Task: estimate the HSEsol result for Nb2VAu9 [P-3m1] (remark: doubtful: the cell and its end members may not have kept one structure).
Answer: E_mix (ref. VAu₃ and NbAu₃, both Pm3̄m) -63.63 meV atom⁻¹